Task: estimate the RPBE result for Ni at the Σ9 symmetric tilt GB in bcc Mo with boundary plane (114) and tilt axis [1-10] (boundary loaded with 1.19 solute atoms per nm²) (remark: the same calculation in r2SCAN missed its lab check).
Answer: energy change on moving the solute from its most stable bulk Mo site to the most stable segregation site (negative if bound) -1.28 eV